Simulation summary

[HISS] diamond-cubic Ge, complex formed by interstitial oxygen and a vacancy, net spin 1 μB at charge -1 and 0 μB at charge -2: generalised configuration coordinate offset ΔQ between the -1 and -2 charge states = 2.59 amu^½ Å, maximum displacement of any atom between the q = -1 and q = -2 geometries = 0.13 Å